Sn₂Au₂Pd (space group C2/c), neutral Au vacancy, 30 atoms per supercell; HSE; density of electronic states g(E) within roughly 0.4 eV on either side of the Fermi level: 0.317 states/eV per atom
TaMo2Si6 (space group C222), neutral Ta vacancy, 36-atom cell; vdW-DF3-opt2; density of electronic states g(E) within roughly 0.4 eV on either side of the Fermi level: 0.317 states/eV per atom